ZnIn2SSe3 [P1], neutral S vacancy, 35-atom cell, from the pure elements / PBEsol / formation energy 2.03 eV
Co4PdPt4Ni4 [I4/m] / EAM (force field) / volume 12.3 Å³ per atom
ordered In0.2Ga0.6Al0.2P (010) [Cm, no. 8], d_slab = 7.8 Å / PBEsol / ionization potential 5.44 eV
HfPt4S4Se6 [C2/m, no. 12], neutral vacant S site (Va_{S}) (next to 2 Hf and 1 Pt), cell size N_atoms = 30 / rVV10 / density of states within about 0.4 eV of the Fermi level 0.187 states/eV per atom
Ca3InN3 [Cmcm], neutral N interstitial, 28-atom cell / B1WC (remark: doubtful: the result may have an error that comes from the set-up or the analysis) / largest spin moment on one atom 0.095 μB
Ta5Se2, neutral vacant Ta site (Va_{Ta}) (next to 14 Ta) in a sheet, cell size N_atoms = 28 / PBEsol / density of states within about 0.4 eV of the Fermi level 0.749 states/eV per atom
ordered In1.5Al0.5Se3 [Cm, no. 8], Zr substitutional on In (Zr_{In}) (4-fold site), 1-in-12 replacement / HSE06+D3(BJ) (remark: doubtful: it includes the strain energy of another functional's geometry) / substitution energy -2.06 eV
ordered Sn0.5Si0.125Ge0.375 [Pm, no. 6], neutral vacant Sn site (Va_{Sn}) (site 8 of 8), 32-atom supercell, referenced to the pure elements / LDA (remark: doubtful: it includes the strain energy of another functional's geometry) / formation energy 1.74 eV